{"formula": "Ca2AcHF6", "sg": "Imm2", "xc": "PBEsol", "ΔHf [eV atom⁻¹]": -3.53}